With PET-OMat-S (machine-learned potential), we obtain for InNi4Sb (#187) (remark: without LO-TO splitting) a maximum zone-center phonon frequency (no LO-TO splitting) of 247 cm^-1.
Calculations on Al3Ga2As5 (#8) with PET-OMat-S (machine-learned potential) (remark: without LO-TO splitting) yield a maximum zone-center phonon frequency (no LO-TO splitting) of 371 cm^-1.
With SevenNet-l3i5 (machine-learned potential), we obtain for SnGeSi4 (#44) (remark: without LO-TO splitting) a maximum zone-center phonon frequency (no LO-TO splitting) of 431 cm^-1.
Calculations on WGeSi (#63) with LDA (remark: without LO-TO splitting) yield a maximum zone-center phonon frequency (no LO-TO splitting) of 389 cm^-1.
Calculations on Sn4Pb2Se3Te3 (#10) with GGA-PBEsol (remark: without LO-TO splitting) yield a maximum zone-center phonon frequency (no LO-TO splitting) of 144 cm^-1.
With SevenNet-l3i5 (machine-learned potential), we obtain for In5Sb4Bi (#160) (remark: without LO-TO splitting) a maximum zone-center phonon frequency (no LO-TO splitting) of 152 cm^-1.
With GGA-PBEsol, we obtain for Ga3InAs3Sb (#8) (remark: without LO-TO splitting) a maximum zone-center phonon frequency (no LO-TO splitting) of 259 cm^-1.
With PET-OMat-S (machine-learned potential), we obtain for Nb3CN2 (#12) (remark: without LO-TO splitting) a maximum zone-center phonon frequency (no LO-TO splitting) of 688 cm^-1.